DFT results

PBE run on ordered Hf₃Sn₀.₅Si₀.₅O₈ (C2/m) finished: conduction-band effective mass = 0.52 m_0
LDA run on YBi3Cl12 (Im-3m) finished: conduction-band effective mass = 0.24 m_0
PBEsol run on ordered Ba₀.₅Sr₀.₅Zr₀.₅Ti₀.₅O₃ (F4̄3m) finished: conduction-band effective mass = 0.58 m_0
PBE run on HgSbSe₂S, 2D sheet finished: conduction-band effective mass = 0.22 m_0
PBEsol run on Lu₄ScGaAl₂O₁₂ (R3) finished: conduction-band effective mass = 0.43 m_0
r²SCAN run on ordered Mg₀.₆Zn₀.₄O (C2/m) finished: conduction-band effective mass = 0.31 m_0
PBE run on ScGaInAlO₆ (Cm) finished: conduction-band effective mass = 0.33 m_0
r²SCAN+D4 run on ordered RbO₃I₀.₅Br₀.₅ (R3m) finished: conduction-band effective mass = 0.62 m_0